First-principles data

[hybrid DFT (HSE06)] WRuCo2 (space group I-4m2) (remark: doubtful; without LO-TO splitting): highest optical phonon frequency at Γ = 285 cm⁻¹
[DFT (r2SCAN)] SrGaB2O6 (space group R-3) (remark: without LO-TO splitting): highest optical phonon frequency at Γ = 1238 cm⁻¹